First-principles data

According to PBEsol on rescaled r2SCAN geometries, Cl trapped at a vacancy of Nb in Nb2N in P-31m (Cl next to 5 Nb and 4 N, including the vacancy's formation, Cl taken from Cl2 gas, removed Nb referred to the pure element) (remark: not checked against measurements) has a solution energy (without zero-point energy) of 3.00 eV and a solution energy (with zero-point energy from r2SCAN) of 3.03 eV.
At the r2SCAN molecular dynamics level, the recoil ejection of O from the surface of bare Cu₂O(111) slab (O sitting 1.14 Å below the top atom, 4-fold coordinated to substrate Cu, one run after a 7.456 eV kick straight out along the normal, lateral cell area 1.24 nm², 0 K) shows a rise of the O (at 65.62 fs) of 3.52 Å and a rise of the O (at 86.62 fs) of 4.02 Å.
According to PBEsol (partly with r2SCAN force constants) + T-matrix and Boltzmann transport, the La_B defect in zinc-blende BP (q = +1, S = 1/2, La relaxed off-site, no electron-phonon scattering, defect density 1e20 cm⁻³, RTA at 300 K) (remark: the same calculation in r2SCAN missed its lab check on dopants that give free carriers; leaves out scattering by the defect's spin or reorientation; rough, as its electronic state depends on the k-points; sensitive to a small gap between the defect's levels) has a phonon frequency (below which 50% of the heat is carried) of 5.9 THz and a phonon mean free path (below which 50% of the heat is carried) of 61 nm.
According to DFT (r2SCAN), hydrogen interstitial defect in a-In-Sn-O, In/Sn = 5/1 (-1 charge, hydroxyl H on an O linked to Sn at 2.10 Å and In at 2.36, 2.47 Å, next O at 1.57 Å from H) (remark: a learned potential made the glass; this method's wavenumbers just missed their lab check) has a harmonic O-H stretch wavenumber of 2598 cm-1, a O-H bond length of 1.023 Å and a Bader charge of H of 0.60 e.
At the optB88-vdW//rev-vdW-DF2 level, the reaction Hf(N(CH3)2)Cp(NH)* → Hf(N(CH3)2)(Cp)* + NH* on Hf/N-terminated HfN(100) (remark: this method puts whole depositions too far uphill) shows a reaction energy (each species adsorbed separately) of 1.61 eV.
According to DFT (r2SCAN), the B_Si-C_Si associate in beta-Si₃N₄ in P6₃/m (N↑ − N↓ equivalent to 1 μB at q = -2 and 0 μB at q = -3) (remark: the pair isn't bound at some charges) has a mass-weighted displacement ΔQ between the charge states (-2/-3) of 3.48 amu^½ Å and a largest displacement of an atom between the charge states (-2/-3) of 0.75 Å.
At the RPBE on r2SCAN geometries level, interstitial F at the I2 stacking fault on (0001) in Os in P63/mmc (remark: not checked against measurements) shows a segregation energy (on the lowest site in the fault, negative if bound) of -2.182 eV.
At the DFT (r2SCAN) level, the Ge_Ga-V_N associate in wurtzite GaN in P6₃mc (N↑ − N↓ equivalent to 1 μB at q = +1 and 0 μB at q = 0) shows a mass-weighted displacement ΔQ between the charge states (+1/0) of 2.07 amu^½ Å and a largest displacement of an atom between the charge states (+1/0) of 0.12 Å.
According to HSE06 on r2SCAN geometries, an extra Mn atom in amorphous Al2O3 (mean over cells' lowest sites) (remark: not checked against measurements; a learned potential made the glass; an electronic state is unsure) has a transition level above valence band (+2/0) of 4.47 eV.
According to hybrid DFT (HSE06), charge-compensated Tb-doped tetragonal ZrO₂ (P42/nmc) with Tb on 18.8% of cation sites and vacancies on 4.69% of O sites (0 GPa, Zr₂₆Tb₆O₆₁ quasirandom supercell, single configuration) (remark: not checked against measurements; the tetragonal cell is distorted, and is tetragonal only on average; nearer to cubic than to tetragonal; 4f levels left out) has a calculated band gap (counting any defect levels) of 5.41 eV.
At the r2SCAN-D4//ωB97X-D3(BJ) level, the gas-phase dissociation SbMe2Ph → SbMePh + CH3 (remark: not checked against measurements) shows a bond dissociation energy at 0 K of 2.21 eV.
At the harmonic transition-state theory on RPBE//rev-vdW-DF2 level, SiH₃Cl(ads) → SiH₂Cl(ads) + H(ads) over O-precovered (13.4 per nm²) Ru/Si-terminated RuSi(110) of the CsCl type (in-plane cell area 0.97 nm²) (remark: the layer has a lower arrangement that the search missed; the surface itself rearranges; counts from the reactant's rearranged layer; may include a further rebuilding of the surface; may be too fast, as any rise to the separated fragments isn't counted) shows a log10 of the reaction probability per collision from the gas (300 °C, if the layer doesn't block it) of -25.1.
At the PBE0-D3(BJ)/SMD//B3LYP-D4 level, the SiF₃-C₂H₅ cluster (modelling a low-k film, as deposited or after a plasma) undergoing Si-C bond cleavage by F⁻ in water (3 additional explicit water molecules, 1 M etchant, associative mechanism) (remark: this method missed its lab check) shows a Gibbs energy of the reactant complex relative to the separated reactants (25 °C) of 37.7 kJ/mol, a Gibbs energy of the first transition state relative to the separated reactants (Si-F forms and Si-O forms, 25 °C) of 98.3 kJ/mol, a Gibbs energy of the intermediate relative to the separated reactants (adduct, 25 °C) of 35.6 kJ/mol, a Gibbs energy of the second transition state relative to the separated reactants (Si-C breaks and H transfer, 25 °C) of 126.5 kJ/mol and a Gibbs energy of the product complex relative to the separated reactants (25 °C) of -97.7 kJ/mol.
At the r2SCAN+rVV10 level, a superlattice of alternating (100) layers of anatase TiO₂ and SiO₂ (2 and 1 cation planes in turn, stress-free, space group P1, the ideal anatase cell's axes) (remark: this method missed its lab check) shows a soft-mode frequency along a of 280 cm-1, a soft-mode frequency along b of 154 cm-1, a soft-mode frequency along c of 330 cm-1, a soft-mode share of the ionic permittivity along a of 0.24, a soft-mode share of the ionic permittivity along b of 0.21 and a soft-mode share of the ionic permittivity along c of 0.09.
At the LC-ωPBE-D3(BJ)/SMD//B3LYP-D4 level, the aqueous cleavage of the Hf-O bond of Hf(OH)3-OHf(OH)3 (a cluster model of HfO2) by water (2 further explicit waters, in pure water, hydrolysis) (remark: this method missed its lab check; the metal has fewer neighbors than in many solids, so may react far more easily than its film; the metal may hold too few waters; ωB97M-V's barriers on metals are below measured ones; forms with a further bridge, which can be much lower, were left out) shows a Gibbs energy barrier at 25 °C (largest rise from the reactants or any minimum reached first) of 51.6 kJ/mol and a log10 of the Eyring rate per bond in s⁻¹ (25 °C, in pure water) of 3.8.
At the DFT (r2SCAN) level, Ir on N's site in Ta2N in P-31m (the lowest of the inequivalent sites) shows a Bader charge of Ir of -1.98 e, a magnetic moment of Ir of 0 μB, a relaxation volume of 17.5 Å³ and a shortest Ir-Ta distance of 2.34 Å.